DFT results

[r2SCAN] monoclinic AuAgO2 (P21/c, No. 14): E_f = -0.2 eV per atom
[r2SCAN+DMFT at 600 K with a fixed double counting] hexagonal Fe3W2Si (P63/mmc, No. 194): DMFT luminous transmittance of a 10 nm thick metallic film = 16 %, band gap in the paramagnetic state (DMFT optics) = 0.0 eV, ratio of DMFT to DFT optical spectral weight up to 0.5 eV = 88 %, absorption coefficient at a wavelength of 5000 nm from dynamical mean-field theory = 33.0 per μm, DMFT reflectance at 5000 nm = 86 %, share of incident solar energy absorbed by a flat surface in DMFT = 38.5 %